Q: What does r²SCAN+rVV10 give for Cs3NaNp3S8 (R-3m)?
A: The barycentre of the filled part of the S 3p band referenced to the valence band edge E_v is -1.90 eV.

Q: What does r²SCAN+U give for FeH2P3O10 (P21/c)?
A: The principal EFG component V_zz at the Fe site is -2.36 ×10²¹ V/m² and the iron electric field gradient (EFG) asymmetry parameter is 0.72.

Q: What does DFT-r2SCAN give for BaCu4TiO(PO4)4 (P4/nmm)?
A: The E_hull is 0.0 meV per atom, the cohesive energy of the solid is 5.31 eV per atom and the mass per unit volume is 4.18 g cm⁻³.

Task: estimate the r²SCAN+rVV10 shifted to the HSE06 gap result for Rb3Bi2Cl6F3 (P-3m1).
Answer: refractive index in the long-wavelength limit 1.79, high-frequency dielectric constant 3.20, n(589 nm) 1.83, Δn (long-wavelength limit) 0.009, birefringence at 589 nm 0.009 and reciprocal dispersive power 25